With transition-state theory on r2SCAN+rVV10, we obtain for tricarbonyl(trimethylenemethane)ruthenium adsorbed on a full inhibitor layer of (dimethylamino)dimethyl(octyl)silane (bound by SiMe2(nOct)(NMe2) → SiC12H28N* + ½ H2; 1.3 per nm²), less one molecule per cell, on clean Cu(111) (10 Pa gas pressure, 1.48 nm² cell) (remark: not checked against measurements; with estimated vibrations) a log10 of the equilibrium fractional coverage of the molecular (non-dissociated) precursor state at 250 °C, ignoring its reactions of -1.9.

With transition-state theory on rev-vdW-DF2//r2SCAN+rVV10, we obtain for H2 adsorbed on methylated amorphous SiO2 (a model of SiOCH), with 2.8 Si-CH3 and 1.4 OH per nm², carrying the product of O-H* + CoCp2 → O-Co(C5H5)* + CpH (10 Pa gas pressure, 1.45 nm² cell) (remark: not checked against measurements; one patch of a glass that a learned potential made; the precursor's own reaction is doubtful; the slab may have a lower form) a log10 of the equilibrium fractional coverage of the molecular (non-dissociated) precursor state at 250 °C, ignoring its reactions of -4.6.

With transition-state theory on r2SCAN+rVV10, we obtain for bis(ethylcyclopentadienyl)ruthenium adsorbed on a full inhibitor layer of (tert-butyl)(dimethylamino)dimethylsilane (bound by SiMe2(tBu)(NMe2) → SiC8H20N* + ½ H2; 1.9 per nm²) on clean Ru(0001) (10 Pa gas pressure, 1.57 nm² cell) (remark: not checked against measurements; with estimated vibrations) a log10 of the equilibrium fractional coverage of the molecular (non-dissociated) precursor state at 250 °C, ignoring its reactions of -6.9.

With transition-state theory on optB88-vdW//r2SCAN+rVV10, we obtain for tricarbonyl(trimethylenemethane)ruthenium adsorbed on a full inhibitor layer of iodoethane (bound by EtI → C2H5* + I*; 1.7 per nm²), less one molecule per cell, on clean TiN(100) (10 Pa gas pressure, 1.78 nm² cell) (remark: not checked against measurements; a better pose may have been missed; its electronic state is in doubt; with estimated vibrations) a log10 of the equilibrium fractional coverage of the molecular (non-dissociated) precursor state at 250 °C, ignoring its reactions of -4.0.